First-principles data

| Crystal | Space group | System | Method | Remark | Heat of formation [eV/atom] |
|---|---|---|---|---|---|
| Ag2CuClBr2 | P3m1 | - | PET-OMAD-S (machine-learned potential) | - | -0.31 |
| MgVPBr | P4/mmm | - | PBE | - | -0.32 |
| Mg2ScV | Pmmm | spins ferromagnetic | PW91 | - | 0.23 |
| Zn5STe4 | I4/mmm | - | PET-OMat-S (machine-learned potential) | - | -0.22 |
| Zn2TeSe | P3m1 | - | PBE | - | -0.56 |
| K2ThF6 | P-62m | - | r2SCAN | - | -3.90 |
| In3SbSe3Te3 | Pm | - | LDA | - | -0.31 |
| K2TaNbO6 | P4/mmm | - | PBEsol | - | -2.68 |
| In3Al3N4P2 | P3m1 | - | r2SCAN | - | -0.49 |
| BaFe2P2I2 | Immm | - | r2SCAN | doubtful: it includes the strain energy of another functional's geometry | -0.42 |
| CaSrHf2O6 | Pmm2 | - | PBEsol | doubtful: it includes the strain energy of another functional's geometry | -3.48 |
| IrNiSi4 | P4/mmm | - | LDA | - | -0.53 |
| vanadium disulfide | P6_3/mmc | - | PBE+D3(BJ) | - | -1.00 |
| Sr2CuBiO6 | Fm-3m | - | PBE | doubtful: it includes the strain energy of another functional's geometry | -1.51 |
| Cu2SbBr | P3m1 | - | PET-OMat-S (machine-learned potential) | - | -0.03 |
| gallium(III) nitride | - | two-dimensional structure | PW91 | - | 0.02 |
| GaAlO3 | R32 | - | PBEsol | - | -2.54 |
| Fe2Mo2O7 | Fdd2 | - | PBE+U | - | -1.81 |
| Sr5As3H | P6_3/mcm | - | LDA | doubtful: it includes the strain energy of another functional's geometry | -1.13 |
| Nb3RuCN2 | I4mm | - | PBE | - | -0.47 |
| Na5AgF6 | P2/m | - | PBE+D3 | doubtful: it includes the strain energy of another functional's geometry | -2.47 |
| SrCaF4 | P4/mmm | - | LDA | - | -4.17 |
| CoPt2Si6 | I4/mmm | - | PBE | - | -0.44 |
| Pt2ZrS5Se | P3m1 | - | PBE+D3(BJ) | - | -0.85 |